Computed values

[r²SCAN molecular dynamics] tungsten (110) (clean starting surface, added chlorine coverage 7.1 nm⁻²), recoil ejection of WCl from the surface, WCl with its shared ligands kicked outward normal to the surface, its W bonded to 10 surface W and 1 surface Cl atoms, its Cl atoms making 2 bonds to surface W, W 1.93 Å under the uppermost atom, 0.85 nm², 0 K, one run at 12.68 eV recoil: force pulling the WCl back (at 16.15 fs) = 4.36 eV/Å, force pulling the WCl back (at 33.79 fs) = 5.36 eV/Å, force pulling the WCl back (at 53.72 fs) = 3.37 eV/Å, force pulling the WCl back (at 76.16 fs) = 3.30 eV/Å, force pulling the WCl back (at 101.92 fs) = 3.01 eV/Å, force pulling the WCl back (at 136.14 fs) = 2.31 eV/Å